Computed values

r2SCAN+rVV10 run on uncovered GaAs (110) crystal face, etch step CH3F(g) → CH3 (on 1 As) + F (on 1 Ga) (CH3F breaking its C-F bond), 1.35 nm² slab model (remark: charges from the smooth valence density) finished: transition-state Bader charge summed over all atoms of the incoming gas = -0.24 e, total Bader charge of the gas-derived atoms in the adsorbed product state = -0.87 e
r2SCAN+rVV10 run on bixbyite-structured Y₂O₃ (111) surface without adsorbates, etch step CH3F(g) → CH3 (on 1 O) + F (on 3 Y) (CH3F breaking its C-F bond), 1.94 nm² slab model (remark: charges from the smooth valence density) finished: transition-state Bader charge summed over all atoms of the incoming gas = -0.23 e, total Bader charge of the gas-derived atoms in the adsorbed product state = -0.34 e